DFT results

Calculations on ordered Sc0.5Al0.5N (space group #156) with r2SCAN yield a computed electronic band gap of 3.5 eV. With PBE, we obtain for cuprite cuprous oxide (uniaxially strained by +4.5% along [110], zero transverse strain) a computed electronic band gap of 0.3 eV. As measured, unstrained Cu2O (Pn-3m) has a band gap of 2.17 eV. Calculations on cubic perovskite HfO3Sn with PBEsol yield a computed electronic band gap of 1.7 eV. Calculations on Al2As2GaP (space group #156) (-0.75% uniaxial deformation along [0001]) with GW (G0W0 from PBE) yield a computed electronic band gap of 1.8 eV. Calculations on WSnS2Te2 (space group Imm2) (-0.5% biaxial strain in the (100) plane) with PBEsol yield a computed electronic band gap of 0.0 eV. Calculations on SnWS2Se2 (space group Cm) with HSEsol yield a computed electronic band gap of 0.0 eV. Calculations on BST50 (space group #8) with PBE yield a computed electronic band gap of 2.1 eV. Experiment gives Ba0.5Sr0.5TiO3 (alloy, Pm-3m) an optical gap of 3.05 eV (film, spin-coated at 5500 rpm on Si(100), annealed 850 C, reflectance Tauc plot). Calculations on Cs2F6FeLi (space group #164) with HSEsol yield a computed electronic band gap of 5.0 eV.